MACE-MPA-0 (machine-learned potential) predicts that Mn2FeGa (F-43m) has a minimum optical phonon frequency ω_min at the Γ point (imaginary modes negative) of 179.3 cm⁻¹.
DFT-PBEsol predicts that orthorhombic Li2SiTeSe2 (Cmc21) has a formation enthalpy of -0.74 eV per atom.
DFT-PBEsol gives Ba substituting for Sr (12-fold site) in Sr3Pt4Ge2 (C2/m) (1 in 9) a ΔE_sub of 0.10 eV.
DFT-PBEsol gives a neutral Zr-on-Rh antisite defect (ZrRh) in cubic RhMoZr2 (Fm-3m) (32-atom cell) (remark: doubtful) a mean density of states in a window of roughly ±0.4 eV centred on EF of 0.704 states/eV per atom.
DFT-HSE06 predicts that an orthorhombic TaYN2O(110) slab (Pmc21) (9.0 Å film) has an E_vac − E_CBM of 2.22 eV.
DFT-PBEsol gives a neutral Hg vacancy (site 2 of 6) in CdHg6Te7 (P1) (28-atom cell, from the pure elements) a formation energy of 1.52 eV.
DFT-r2SCAN gives a monoclinic Al8Mo2W(100) slab (C2/m) (13.5 Å film) a workfunction of 4.07 eV.
PET-OMat-S (machine-learned potential) predicts that Ca3NiCu (P21/m) has a cell volume per atom of 25.4 Å3/atom.
DFT-PBEsol predicts that AlIn2GaPAs3 (Cm) has a formation enthalpy of -0.27 eV per atom.
DFT-HSE06 gives trigonal Zn5MgSe4Te2 (P31m) a formation enthalpy of -0.86 eV per atom.
HISS predicts that a tetragonal CdK2GeSe4(100) slab (I-42m) (7.9 Å film) has a computed minimum direct band gap of 3.593 eV.
rev-vdW-DF2 predicts that tetragonal Ta2Si (I4/mcm) has a mean density of states in a window of roughly ±0.4 eV centred on EF of 0.601 states/eV per atom.